formula & symmetry & case & theory & result \\
\hline
V3Mo4 & I4/mmm & under biaxial strain of +1.5% in the (110) plane & LDA & theoretical band gap 0.00 eV \\
1T-HfSe2 & P-3m1 & +3% uniaxial strain along [0001] & r2SCAN+D3(BJ) & me* 0.48 m0 \\